layered hexagonal (held flat) AlN with Y on 33.3% of the cation sites, clamped to the wurtzite phase's (0001) plane at +1% biaxial strain, one quasi-random Al32Y16N48 cell by DFT (r2SCAN) (remark: the same calculation in HSE06 missed its lab check) -> computed bandgap (counting any defect levels) 2.03 eV
c-indium oxide, defect pair of gallium at the indium position and an oxygen self-interstitial, S = 1/2 center of charge +1 and roughly C1 symmetry, on the In site coordinated by 6 O at 2.19 Å on average by hybrid DFT (HSE06) -> total gallium spin population -0.01 electrons, total indium spin population 0.00 electrons, total oxygen spin population 1.01 electrons
titanium monosilicide (space group No. 62), vanadium interstitial defect by PBEsol on r2SCAN geometries (remark: not checked against measurements) -> heat of solution of V from bulk vanadium 4.39 eV
zinc-blende InP (space group F-43m), C on P's site next to Si on In's site, charge 0, atom: C with 1 Si at 1.87 Å and 3 In at 2.30 Å, part of the defect by r2SCAN ΔSCF (remark: such values missed their lab check; one k-point can split like atoms by about 0.3 eV) -> C 1s binding energy minus that of carbon substituting for phosphorus in charge state -1 0.65 eV, C 1s BE shift due to initial-state effects, relative to the C-on-P defect at q = -1 0.52 eV, C 1s XPS shift due to final-state effects (referenced to carbon substituting for phosphorus in the -1 charge state) 0.13 eV
(101)-oriented alpha-cristobalite SiO$_{2}$ with 4.9 Q3 Si-OH surface sites per nm², gain peak (mostly the O-H stretch of OH bonded to Si) in the infrared difference spectrum (after less before, reacting groups only, field normal to the surface, 20 cm-1 line width) of the step O-HfCl3* + H2 → O-HfHCl2* + HCl (earlier: HfCl4 binds at O-H and loses Cl as HCl), 1.6 nm² surface cell by r2SCAN+rVV10 (remark: not checked against measurements; the product may have lower forms) -> IR intensity gain per cell, expressed as a single line of equal peak height 49 km/mol
supported Ti_6 cluster on a single layer of MoSe$_{2}$ by r2SCAN+rVV10 (remark: this method missed its lab check; reactions weren't searched for, so a lower one may exist) -> energy of a surface-bond-breaking form relative to the ground-state intact form -3.23 eV
amorphous In-Zn-O with In:Zn = 5:1, O atom (neighbours Zn at 2.02 Å (which has 4 O), In at 2.09 Å (6 O), In at 2.21 Å (6 O), In at 2.29 Å (6 O)), sample 6, generated by quenching, no defect introduced, smeared by 1 eV, energy axis anchored to the peak position measured for ZnO by r2SCAN with a full core hole (remark: such values missed their lab check; a learned potential made the glass) -> X-ray absorption onset E$_{onset}$ at the O K edge (0.25 Mb criterion) 531.79 eV, normalized first moment of the O K-edge XAS spectrum over 528–548 eV 538.17 eV, photon energy of the 1st of 2 absorption maxima at the oxygen K edge 533.9 eV, photon energy of O K-edge absorption peak 2 of 2 538.0 eV
gaseous MoCpH(CO)3, name: tricarbonyl(cyclopentadienyl)hydridomolybdenum by G0W0@ωB97X-D3(BJ)//ωB97X-D3(BJ) (remark: not checked against measurements) -> ionization energy of occupied level 7, counted from the highest, degenerate levels grouped 14.5 eV, ionization energy of occupied level 8, counted from the highest, degenerate levels grouped 14.7 eV, ionization energy of occupied level 9, counted from the highest, degenerate levels grouped 15.1 eV, ionization energy of occupied level 10, counted from the highest, degenerate levels grouped 15.6 eV, ionization energy of occupied level 11, counted from the highest, degenerate levels grouped 18.2 eV, ionization energy of occupied level 12, counted from the highest, degenerate levels grouped 18.2 eV
InGaZnO$_{4}$ (R3m) with [Sb_In] = 4.9×10²⁰ cm⁻³ (4% of all In sites), Ga/Zn layer-ordered crystal, periodic neutral dopants, pristine r2SCAN cell, no SOC by DFT (r2SCAN) (remark: not checked against measurements) -> computed centroid of the Sb s-derived gap state above the VBM 1.51 eV, computed Sb s in-gap band minimum above the valence-band edge 1.45 eV, computed Sb s gap-band top above the valence-band top 1.56 eV, filling of the Sb s level in the gap 100 %, Sb site projection of the Sb s impurity level in the gap 29 %
near-interface V_O–N defect in the Al$_{2}$O$_{3}$/In$_{0.5}$Ga$_{0.5}$As(110) stack, interface 1: top In$_{0.5}$Ga$_{0.5}$As(110) face/a-Al$_{2}$O$_{3}$, site 0.3 Å into the Al$_{2}$O$_{3}$ by hybrid DFT (HSE06) (remark: one site in one model) -> net magnetic moment (spin only) in charge state +1 0.00 μB, closest-neighbor bond length of the N atom, to Al, charge state +1 1.771 angstrom, intrinsic atomic orbital charge, N atom, q = +1 -1.06 e
the reaction PtCl2(CO)2* → PtCl(CO)2* + Cl* on Si-terminated PtSi(011) (axes b < a < c) precovered with 15.8 Si per nm², 1.58 nm² cell by RPBE//rev-vdW-DF2 (remark: the barrier may be too high, as the path starts above the reactants' lowest state; the saddle has no imaginary mode on a rigid slab; the search may have missed a lower arrangement of the layer; the saddle is mainly another motion than the bond's breaking) -> E$_{a}$,app (from the gas-phase reactant) 0.25 eV
gas-phase ligand exchange MoCp2Cl2 + AlCl3 → MoCpCl3 + AlCpCl2 by PW6B95-D3(BJ)//ωB97X-D3(BJ) (remark: not checked against measurements) -> enthalpy of reaction at 298 K 102.3 kJ/mol
gaseous Ta(iPr)F4, name: tetrafluoro(isopropyl)tantalum by G0W0@ωB97X-D3(BJ)//ωB97X-D3(BJ) (remark: not checked against measurements) -> ionization energy of occupied level 1, counted from the highest, degenerate levels grouped 10.6 eV, ionization energy of occupied level 2, counted from the highest, degenerate levels grouped 13.0 eV, ionization energy of occupied level 3, counted from the highest, degenerate levels grouped 14.2 eV, ionization energy of occupied level 4, counted from the highest, degenerate levels grouped 14.5 eV, ionization energy of occupied level 5, counted from the highest, degenerate levels grouped 14.8 eV, ionization energy of occupied level 6, counted from the highest, degenerate levels grouped 14.9 eV
a single Zr adatom at a B step (with a triangular microfacet) of Rh(111) by transition-state theory on PBEsol (remark: the same calculation in r2SCAN+rVV10 missed its lab check on barriers) -> step-down hop rate per path at 25 °C 0.00015 s⁻¹, step-down hop rate per path at 100 °C 0.26 s⁻¹, step-down hop rate per path at 250 °C 1300 s⁻¹, step-down hop rate per path at 400 °C 140000 s⁻¹
pentatitanium trisilicide (space group No. 193), interstitial helium diffusion, top of the minimum-energy path for diffusion along [001], 6 Ti in the first coordination shell of He by DFT (r2SCAN) (remark: rough, from a coarse k-mesh) -> defect relaxation volume 5.7 Å3
monoclinic zirconia (space group No. 14), defect pair of carbon at the oxygen position and scandium at the zirconium position, charge 0, spin 1/2, on the O site with 3 Zr at a mean 2.09 Å, about C1 symmetry, nucleus: O with 3 Zr at 2.15 to 2.25 Å and 1 Sc at 2.21 Å, 2.66 Å from the atom with the most spin by hybrid DFT (HSE06) (remark: this charge is never the stable one) -> isotropic part of the ¹⁷O hyperfine tensor -20.9 MHz, A$_{dip}$(¹⁷O) (A∥ = A$_{iso}$ + 2A_dip) -6.24 MHz, nuclear quadrupole coupling constant of ¹⁷O 0.82 MHz, quadrupolar asymmetry parameter η$_{Q}$ 0.63, net spin within the atom's Voronoi cell 0.043 electrons, net s-electron spin within the atom's projector augmented-wave sphere 0.003 electrons